DFT results

r2SCAN meta-GGA gives orthorhombic CuNbP2 in Pnma an ε_2^inter(0.5 eV) of 41, an ε_2^inter(0.75 eV) of 36, an ε_2^inter(1 eV) of 38, an ε_2^inter(1.25 eV) of 30, an ε_2^inter(1.5 eV) of 26 and an ε_2^inter(2 eV) of 20.
r2SCAN meta-GGA gives tetragonal Zn4Pd2Ni in I4/mmm a density of states at the Fermi energy of 0.36 per eV per atom.
r2SCAN+U predicts that Mg2FeNb2O8 in C2/c has a dE_g/dP of -41.3 meV/GPa, a theoretical change in band gap per unit volumetric strain of 5.74 eV, a log-log slope of magnetic moment versus volume of -0.02 and a B of 139 GPa.
r2SCAN+rVV10 predicts that Ba7Bi2SbO2 in I4/mmm has an absorption cross section per unit volume of a small sphere in water from 400 to 700 nm of 11 μm²/μm³ and an absorption cross section per unit volume of a small sphere in water from 700 to 1350 nm of 4.3 μm²/μm³.
r2SCAN meta-GGA predicts that orthorhombic Sn3Sr7O2 in Cmmm has a CIELAB lightness L* of 67, a CIE a* of -2, a CIELAB b* of 5 and a C*_ab of 5.
r2SCAN meta-GGA gives cubic AlPdIrMg in F-43m an average Bader volume of Mg of 4.8 Å³, an average Bader volume of Ir of 26.4 Å³, an average Bader volume of Pd of 20.1 Å³ and an average Bader volume of Al of 5.8 Å³.
r2SCAN meta-GGA gives trigonal PtMnBaO6 in P312 a barium 5p occupation number per atom of 5.9, a barycentre of the filled part of the Ba 5p band referenced to the valence band edge E_v of -10.73 eV, a manganese 3d occupation number per atom of 4.8, a barycentre of the filled part of the Mn 3d band referenced to the valence band edge E_v of -3.39 eV, a platinum 5d occupation number per atom of 7.1 and a barycentre of the filled part of the Pt 5d band referenced to the valence band edge E_v of -4.88 eV.
r2SCAN meta-GGA predicts that rhombohedral Zn2PtMg4 in R-3m has a Pt-5d N(E_F) per eV per Pt atom of 0.20 and a Zn-3d N(E_F) per eV per Zn atom of 0.003.
r2SCAN+rVV10 predicts that beta-Sb2Te3 in C2/m has an ε_2^inter(3 eV) of 7.7 and an ε_2^inter(5 eV) of 2.1.
r2SCAN meta-GGA gives monoclinic BaScAs2O8 in C2/m a log-log slope of magnetic moment versus volume of 0.26 and a B of 39.6 GPa.
r2SCAN+U predicts that orthorhombic CoNaRb2F6 in Immm has a dE_g/dP of -0.6 meV/GPa, a theoretical change in band gap per unit volumetric strain of 0.03 eV, a theoretical direct band gap deformation potential ∂E_g,dir/∂ln V of 0.01 eV, a log-log slope of magnetic moment versus volume of 0.01 and a B of 48.5 GPa.
r2SCAN meta-GGA predicts that monoclinic SnSc6Ge2Te3 in C2/m has a CIELAB lightness L* of 70, a CIE a* of 4, a CIELAB b* of -1 and a C*_ab of 4.